DFT results

PBEsol predicts that Y₄Ru₃Ni (1 0 0) (#139) (7.1 Å film) has a surface energy of 1.7 J/m².
MACE-MPA-0 (machine-learned potential) gives LaZr₂Ga₂ (1 0 0) (#139) (6.4 Å film) a surface energy of 1.2 J/m².
r²SCAN+D3(BJ) gives BaCaPt₂Ga₂ (112̄0) (#164) (8.8 Å film) a surface energy of 1.0 J/m².
PET-OMAD-S (machine-learned potential) gives ThCr2Si2-type BaRu₂As₂ (1 0 1) (3.9 Å film) a surface energy of 1.3 J/m².